Simulation summary

KTaB₂O₆ (Pmc2₁) by a learned potential, harmonic, on a structure that the potential relaxed and DFT didn't -> lowest zone-center optical phonon frequency (MLIP, imaginary shown as negative) -87 cm-1, MLIP highest zone-center phonon frequency without the non-analytical correction 1550 cm-1, phonon ω_min over cell-doubling q (ML potential, < 0 if imaginary) -94 cm-1, wavenumber of the largest imaginary mode from a machine-learned force field (written as negative, 0 if absent) -94 cm-1, highest phonon frequency from a machine-learned interatomic potential 1552 cm-1
HoOF (R3̄m) by a learned potential, harmonic, on a structure that the potential relaxed and DFT didn't -> lowest zone-center optical phonon frequency (MLIP, imaginary shown as negative) 27 cm-1, MLIP highest zone-center phonon frequency without the non-analytical correction 547 cm-1, phonon ω_min over cell-doubling q (ML potential, < 0 if imaginary) -3 cm-1, highest phonon frequency from a machine-learned interatomic potential 590 cm-1